Simulation summary

rutile RuO2 (101)/trirutile ZnSb2O6 (101) interface, lattice match 2
functional: r2SCAN+rVV10
shortest distance across: 1.91 Å
interface dipole: -0.886 eV

Pm-3m HoRh(110) on F-43m CdTe(110)
functional: r2SCAN+rVV10
shortest distance across: 2.60 Å
interface dipole: -0.376 eV

cubic MgAu (100)/orthorhombic AlGaN2 (010) [wurtzite (10-10)] interface
functional: r2SCAN+rVV10
shortest distance across: 2.30 Å
interface dipole: -0.830 eV

orthorhombic Mo2C (010)/hexagonal GaN (10-10) interface
functional: r2SCAN+rVV10
shortest distance across: 2.00 Å
interface dipole: 0.346 eV

tetragonal CrO2 (100)/cubic VN (100) interface
functional: r2SCAN+rVV10
shortest distance across: 1.81 Å
contact potential: 2.69 eV

Fm-3m ScSe(100) on Fm-3m NiO(100)
functional: r2SCAN+rVV10
shortest distance across: 2.90 Å
interface dipole: -0.351 eV

α2-Ti3Al (0001)/cubic SiGe (110) interface
functional: r2SCAN+rVV10
shortest distance across: 2.50 Å
interface dipole: -0.383 eV

Pm-3m MgAg(110) on P42/mnm ZnF2(110)
functional: r2SCAN+rVV10
shortest distance across: 1.98 Å
interface dipole: -0.883 eV